First-principles data

Compound; System; Method; Remark; ¹⁷O quadrupole coupling constant (C_Q) [MHz]; EFG asymmetry parameter η
amorphous InGaZnO4 quenched at 3 K/ps; "O atom (of a hydroxyl; neighbours In at 2.11 Å (which has 6 O), In at 2.14 Å (6 O); H at 0.980 Å; 0.98 Å from the defect) at interstitial H (charge +1; as a hydroxyl; nearest metals In at 2.6 Å, Zn at 2.6 Å, In at 2.6 Å, Ga at 2.7 Å and Zn at 2.9 Å)"; LAK on r2SCAN geometries; "such values missed their lab check; a learned potential made the glass; includes a lasting rearrangement of the glass; the sign means little, as η is near 1"; 6.32; 0.90